First-principles data

amorphous Bi$_2$O$_3$-La$_2$O$_3$-WO$_3$-TeO$_2$ (molar ratio 13.1:11.9:13.7:61.2) was studied in r2SCAN with HSE06's shift (remark: a learned potential made the glass), where its computed Tauc gap equals 3.77 eV and its refractive index at 633 nm equals 2.131.

amorphous Se$_{31}$Ge$_{25}$Te$_{24}$Sb$_{20}$ was studied in r2SCAN with HSE06's shift (remark: a learned potential made the glass; this method failed a lab check: Tauc gap, between like materials), where its computed Tauc gap equals 0.812 eV.